Computed values

| crystal | case | functional | remark | reduction of the lattice thermal conductivity at 300 K [%] | added thermal resistivity at 300 K [m K/kW] |
|---|---|---|---|---|---|
| beta-SiC | point defect Ba_{C}, defects of charge +4 at 1 × 10²⁰ cm⁻³, no scattering by free electrons or holes | HSE06 (partly with r2SCAN force constants) + T-matrix and Boltzmann transport | the same calculation in r2SCAN missed its lab check on dopants that give free carriers; the defect's scattering is probably a little low; from a small supercell, whose images affect the defect strongly | 72 | 4.8 |